{"compound": "hexagonal La₅Sb₃", "space_group": "P6₃/mcm", "method": "r²SCAN+rVV10", "remark": "the magnetic order is undecided", "net moment [μB per atom]": 0.2}
{"compound": "rhombohedral AlMg₃La₄", "space_group": "R3̄m", "method": "DFT (r2SCAN)", "net moment [μB per atom]": 0.0}
{"compound": "Sn2Te5", "space_group": "P1", "method": "r²SCAN+rVV10", "net moment [μB per atom]": 0.0}
{"compound": "Cd12Zn3NiTe16", "space_group": "Fmm2", "method": "r²SCAN+rVV10", "net moment [μB per atom]": 0.0}
{"compound": "monoclinic Zr₂HfO", "space_group": "C2/c", "method": "DFT (LDA)", "net moment [μB per atom]": 0.0}
{"compound": "orthorhombic ZrCuRbSe₃", "space_group": "Cmcm", "method": "r²SCAN+rVV10", "net moment [μB per atom]": 0.0}
{"compound": "monoclinic ZnBi₈La₈Ca₇Ba₈O₄₈", "space_group": "C2/m", "method": "hybrid DFT (HSE06)", "net moment [μB per atom]": 0.0}
{"compound": "monoclinic Cu₂Sr₄O₇", "space_group": "P2₁/c", "method": "r²SCAN+rVV10", "net moment [μB per atom]": 0.0}
{"compound": "tetragonal Ti₁₅InO₃₂", "space_group": "P4̄m2", "method": "r²SCANh", "remark": "the magnetic order is undecided", "net moment [μB per atom]": 0.0}
{"compound": "Fe5Co3", "space_group": "Im-3m", "method": "OFR2", "net moment [μB per atom]": 2.3}
{"compound": "hexagonal InScY", "space_group": "P6₃/mmc", "method": "r²SCAN+rVV10", "remark": "the magnetic order is undecided", "net moment [μB per atom]": 0.0}
{"compound": "orthorhombic Ti₆₃Sc", "space_group": "Fmm2", "method": "DFT (r2SCAN)", "net moment [μB per atom]": 0.0}
{"compound": "PrNiGe3", "space_group": "Cmmm", "method": "DFT (r2SCAN)", "remark": "4f moments left out", "net moment [μB per atom]": 0.0}
{"compound": "monoclinic Zn₄Cu₂Sr₉O₁₄", "space_group": "C2/m", "method": "DFT (r2SCAN)", "net moment [μB per atom]": 0.0}
{"compound": "tetragonal Ru₂Ti₃", "space_group": "P4/mmm", "method": "DFT (r2SCAN)", "net moment [μB per atom]": 0.0}
{"compound": "orthorhombic Zn₄CdSe₄S", "space_group": "Imm2", "method": "hybrid DFT (HSE06)", "net moment [μB per atom]": 0.0}